gas-phase reaction CoCl2 → CoCl + Cl by ωB97M(2)//PBE0-D3(BJ) => bond dissociation enthalpy, ΔH_298 404.0 kJ mol⁻¹
gas-phase reaction ZrF4(OH2) → ZrF4 + H2O by PBE0-D3(BJ) (remark: not checked against measurements) => bond dissociation enthalpy, ΔH_298 63.5 kJ mol⁻¹, reaction entropy change at 298 K, 1 bar 116 J/(mol K)
gas-phase reaction PCl2(NH2) → PCl2 + NH2 by CCSD(T)//PBE0-D3(BJ) (remark: not checked against measurements) => bond dissociation enthalpy, ΔH_298 334.0 kJ mol⁻¹
gas-phase reaction SnCl3(NEtMe) → SnCl3 + NEtMe by PBE0-D3(BJ) (remark: not checked against measurements) => bond dissociation enthalpy, ΔH_298 229.7 kJ mol⁻¹, reaction entropy change at 298 K, 1 bar 192 J/(mol K)
gas-phase reaction Fe(chd)(CO)3 → Fe(chd)(CO)2 + CO, chd: 1,3-cyclohexadiene by PBE0-D3(BJ) (remark: this method missed its lab check; a ground state's spin is unsure) => bond dissociation enthalpy, ΔH_298 199.2 kJ mol⁻¹, reaction entropy change at 298 K, 1 bar 166 J/(mol K)
the gas-phase reaction Sc(dmae)3 → Sc(dmae)2 + dmae, dmae: 2-dimethylaminoethoxo by ωB97M(2)//PBE0-D3(BJ) (remark: not checked against measurements; the functionals disagree widely) => bond dissociation enthalpy, ΔH_298 536.3 kJ mol⁻¹
gas-phase reaction SiF3I → SiF3 + I by PBE0-D3(BJ) => bond dissociation enthalpy, ΔH_298 320.7 kJ mol⁻¹, reaction entropy change at 298 K, 1 bar 135 J/(mol K)
the gas-phase reaction La(OSiMe3)3 → La(OSiMe3)2 + OSiMe3 by PBE0-D3(BJ) (remark: not checked against measurements) => bond dissociation enthalpy, ΔH_298 513.4 kJ mol⁻¹, reaction entropy change at 298 K, 1 bar 195 J/(mol K)
gas-phase reaction W(CO)5(SMe2) → W(CO)4(SMe2) + CO by r²SCAN-D4//PBE0-D3(BJ) (remark: this method missed its lab check) => bond dissociation enthalpy, ΔH_298 188.2 kJ mol⁻¹
gas-phase reaction Zr(NMe2)4(SMe2) → Zr(NMe2)4 + Me2S by ωB97M(2)//PBE0-D3(BJ) (remark: not checked against measurements) => bond dissociation enthalpy, ΔH_298 41.6 kJ mol⁻¹
the gas-phase reaction BMe3 → BMe2 + Me by CCSD(T)//PBE0-D3(BJ) (remark: not checked against measurements) => bond dissociation enthalpy, ΔH_298 428.7 kJ mol⁻¹
the gas-phase reaction MgHCl → MgCl + H by ωB97M(2)//PBE0-D3(BJ) (remark: not checked against measurements) => bond dissociation enthalpy, ΔH_298 281.2 kJ mol⁻¹
gas-phase reaction PMe2Ph → PMe2 + Ph by PBE0-D3(BJ) (remark: not checked against measurements) => bond dissociation enthalpy, ΔH_298 341.7 kJ mol⁻¹, reaction entropy change at 298 K, 1 bar 181 J/(mol K)
gas-phase reaction Ti(NMe2)3(OiPr) → Ti(NMe2)2(OiPr) + NMe2 by ωB97M-V//PBE0-D3(BJ) (remark: not checked against measurements; unsure, as CCSD(T) disagrees) => bond dissociation enthalpy, ΔH_298 307.9 kJ mol⁻¹, Gibbs free energy change of the reaction at 298 K and 1 bar 248 kJ mol⁻¹, Gibbs free energy change of the reaction at 500 K and 1 bar 207 kJ mol⁻¹, Gibbs free energy change of the reaction at 700 K and 1 bar 166 kJ mol⁻¹
gas-phase reaction VCl → V + Cl by ωB97M(2)//PBE0-D3(BJ) (remark: a ground state's spin is unsure) => bond dissociation enthalpy, ΔH_298 413.8 kJ mol⁻¹
gas-phase reaction AlCl2(acac) → AlCl(acac) + Cl, acac: acetylacetonato by PBE0-D3(BJ) (remark: not checked against measurements) => bond dissociation enthalpy, ΔH_298 513.9 kJ mol⁻¹, reaction entropy change at 298 K, 1 bar 145 J/(mol K)
the gas-phase reaction SnH2Et2 → SnHEt2 + H by ωB97M(2)//PBE0-D3(BJ) => bond dissociation enthalpy, ΔH_298 319.6 kJ mol⁻¹
the gas-phase reaction ZnHBr → ZnH + Br by CCSD(T)//PBE0-D3(BJ) => bond dissociation enthalpy, ΔH_298 406.0 kJ mol⁻¹
gas-phase reaction Mn(mmp)2 → Mn(mmp) + mmp, mmp: 1-methoxy-2-methyl-2-propoxo by ωB97M-V//PBE0-D3(BJ) (remark: not checked against measurements) => bond dissociation enthalpy, ΔH_298 430.6 kJ mol⁻¹, Gibbs free energy change of the reaction at 298 K and 1 bar 368 kJ mol⁻¹, Gibbs free energy change of the reaction at 500 K and 1 bar 323 kJ mol⁻¹, Gibbs free energy change of the reaction at 700 K and 1 bar 277 kJ mol⁻¹
gas-phase reaction HfHCl3 → HfCl3 + H by PBE0-D3(BJ) (remark: not checked against measurements) => bond dissociation enthalpy, ΔH_298 305.9 kJ mol⁻¹, reaction entropy change at 298 K, 1 bar 112 J/(mol K)
gas-phase reaction Si(allyl)Me3 → SiMe3 + allyl by CCSD(T)//PBE0-D3(BJ) (remark: not checked against measurements; the program warned about an electronic state) => bond dissociation enthalpy, ΔH_298 321.7 kJ mol⁻¹
gas-phase reaction Fe(C5Me5)2 → Fe(C5Me5) + C5Me5 by r²SCAN-D4//PBE0-D3(BJ) (remark: not checked against measurements; the functionals disagree widely) => bond dissociation enthalpy, ΔH_298 457.0 kJ mol⁻¹
gas-phase reaction ReCp(C2Me2)(CO)2 → ReCp(CO)2 + butyne, C2Me2: 2-butyne, butyne: 2-butyne by ωB97M(2)//PBE0-D3(BJ) (remark: not checked against measurements) => bond dissociation enthalpy, ΔH_298 218.2 kJ mol⁻¹
gas-phase reaction Nb(O)Et3 → Nb(O)Et2 + Et by r²SCAN-D4//PBE0-D3(BJ) (remark: not checked against measurements) => bond dissociation enthalpy, ΔH_298 240.3 kJ mol⁻¹